First-principles data

We ran RPBE//rev-vdW-DF2 on surface decomposition of NiI2* to NiI* + I* on the Al termination of Ni2Al3(10-11) (remark: this method puts whole depositions too far uphill) and found that its reaction energy (each species adsorbed separately) is -0.14 eV. We ran rev-vdW-DF2 on CHCCHC(a) → CCHCC(a) + H(a) on the Ir(100) facet (remark: not checked against measurements) and found that its reaction energy (each species adsorbed separately) is 0.35 eV. We ran optB88-vdW//rev-vdW-DF2 on the reaction CF2O* → CFO* + F* on Pt(111) (remark: not checked against measurements) and found that its reaction energy (each species adsorbed separately) is -0.02 eV. We ran r2SCAN+rVV10//rev-vdW-DF2 on the reaction W(CH3)2(CH)* → W(CH3)(CH)* + CH3* on W(110) (remark: this method puts whole depositions too far uphill) and found that its reaction energy (each species adsorbed separately) is -0.43 eV. When the reaction O-H* + FeCp2 → O-Fe(C5H5)* + CpH (first ligand exchange) on α-cristobalite SiO2(101) with 4.9 single silanols per nm² (1.63 nm² cell) is calculated with rev-vdW-DF2//r2SCAN+rVV10 (remark: not checked against measurements; the path was followed in a higher electronic state), the reaction energy (from the separated reactants to the adsorbed products, before desorption) is 1.02 eV and the desorption energy of the gaseous product is 1.03 eV. We ran HSE06-D3(BJ)//r2SCAN+rVV10 with a CCSD(T) cluster correction on the etch step (*Si)3CH + F(g) → (*Si)3C• + HF(g) (F• taking H) on 4H-SiC(000-1), with one H on each top C atom (0.98 nm² cell) (remark: not checked against measurements; on the hexagonally stacked one of this polytype's two terraces) and found that its reaction energy (from the separated reactants to the separated products) is -1.49 eV, its reaction energy (from the separated reactants to the adsorbed products, before desorption) is -1.83 eV and its desorption energy of the gaseous product is 0.34 eV. We ran RPBE//rev-vdW-DF2 on the decomposition of adsorbed Mo(NH3)(PF3)5 to adsorbed Mo(NH3)(PF3)4 and PF3 over the Mo/N-terminated (001) surface of β-Mo2N (remark: this method puts whole depositions too far uphill) and found that its reaction energy (each species adsorbed separately) is -0.52 eV. When the reaction SiH3* → SiH2* + H* (decomposition of an adsorbed fragment; the group's H moves to a surface Ge atom that is three or more bonds from its site, and its Si atom bonds to a surface Ge atom that is two bonds from its site) at the two atoms of one dimer (Ge-SiH3 and Ge-H) on otherwise clean Ge(001)-2×1, strained by +1.5% in its plane (2.64 nm² cell) is calculated with rev-vdW-DF2//r2SCAN+rVV10 (remark: not checked against measurements), the reaction energy (to the product, at the best site found) is 0.00 eV.